{"compound": "Zr35Ti36MnAl36", "space_group": "R-3m, No. 166", "method": "r2SCAN", "density ρ [g/cm^3]": 4.95, "E_hull (compound itself excluded from the hull) [meV atom⁻¹]": 44, "cohesive energy Ec [eV/atom]": 4.99, "total DOS at the Fermi energy [per eV per atom]": 0.89}
{"compound": "SrIn2Bi2", "space_group": "P6_3/mmc, No. 194", "method": "PBEsol", "density ρ [g/cm^3]": 6.91, "E_hull (compound itself excluded from the hull) [meV atom⁻¹]": 43, "total DOS at the Fermi energy [per eV per atom]": 0.06}
{"compound": "ErCuW2O8", "space_group": "P2/c, No. 13", "method": "r2SCAN", "density ρ [g/cm^3]": 8.38, "E_hull (compound itself excluded from the hull) [meV atom⁻¹]": 13}
{"compound": "Sc16PdCu32Ga15", "space_group": "Im-3m, No. 229", "method": "r2SCAN", "density ρ [g/cm^3]": 7.02, "E_hull (compound itself excluded from the hull) [meV atom⁻¹]": 32, "cohesive energy Ec [eV/atom]": 4.08, "total DOS at the Fermi energy [per eV per atom]": 0.35}
{"compound": "Nb4Ni5Sn5", "space_group": "I-4, No. 82", "method": "r2SCAN", "density ρ [g/cm^3]": 8.01, "E_hull (compound itself excluded from the hull) [meV atom⁻¹]": -68, "cohesive energy Ec [eV/atom]": 4.93}
{"compound": "CrHfTe4", "space_group": "P2/m, No. 10", "method": "r2SCAN+rVV10", "density ρ [g/cm^3]": 7.20, "E_hull (compound itself excluded from the hull) [meV atom⁻¹]": 31, "cohesive energy Ec [eV/atom]": 4.06, "total DOS at the Fermi energy [per eV per atom]": 0.36}
{"compound": "Mn2TaSe6", "space_group": "C2/m, No. 12", "method": "r2SCAN+rVV10", "density ρ [g/cm^3]": 6.41, "E_hull (compound itself excluded from the hull) [meV atom⁻¹]": 24, "cohesive energy Ec [eV/atom]": 4.23, "total DOS at the Fermi energy [per eV per atom]": 0.35}
{"compound": "NaMnCrF6", "space_group": "P321, No. 150", "method": "r2SCAN+U", "density ρ [g/cm^3]": 3.49, "E_hull (compound itself excluded from the hull) [meV atom⁻¹]": -13, "experimental value": "density = 3.52 g/cm³ (single crystal)"}